Simulation summary

- gas-phase dissociative ionization e⁻ + CH3C≡CH → CH3CC⁺ (rearranged) + H + 2 e⁻, parent molecule: propyne: CCSD(T)//ωB97X-D3(BJ) 0 K thermochemical threshold energy 14.34 eV
- gas-phase DEA reaction SiHCl<sub>2</sub>Br + e⁻ → SiCl<sub>2</sub>Br + H⁻: r2SCAN-D4//ωB97X-D3(BJ) (remark: not checked against measurements) 0 K thermochemical threshold energy 2.94 eV
- gas-phase electron–SF<sub>4</sub>Br collision process yielding the SF<sub>3</sub>Br⁺ fragment ion, a neutral F atom and 2 free electrons: ωB97M-V//ωB97X-D3(BJ) (remark: not checked against measurements; a species has a lower, rearranged form; the neutral has a lower form) 0 K thermochemical threshold energy 11.06 eV
- gas-phase DEA reaction SnCl<sub>3</sub> + e⁻ → SnCl<sub>2</sub> + Cl⁻: CCSD(T)//ωB97X-D3(BJ) (remark: not checked against measurements) 0 K thermochemical threshold energy -1.76 eV
- gas-phase ion-pair formation e⁻ + n-C4H10 → nPr⁺ (rearranged) + CH3⁻ + e⁻, parent molecule: butane: B2GP-PLYP-D3(BJ)//ωB97X-D3(BJ) (remark: not checked against measurements) 0 K thermochemical threshold energy 10.89 eV
- gas-phase electron–BeBr<sub>2</sub> collision process yielding the BeBr⁺ fragment ion, a neutral Br atom and 2 free electrons: CCSD(T)//ωB97X-D3(BJ) (remark: not checked against measurements) 0 K thermochemical threshold energy 13.35 eV
- electron-impact fragmentation of MnO<sub>2</sub>F gas into the cation MnO<sub>2</sub>⁺ and the atomic anion F⁻: ωB97M-V//ωB97X-D3(BJ) (remark: not checked against measurements; the double hybrid and the other functionals disagree; a ground state's spin is unsure) 0 K thermochemical threshold energy 11.21 eV
- gas-phase electron–SiH(NCO) collision process yielding the Si(NCO)⁺ fragment ion, a neutral H atom and 2 free electrons: PBE0-D3(BJ)//ωB97X-D3(BJ) (remark: not checked against measurements) 0 K thermochemical threshold energy 9.99 eV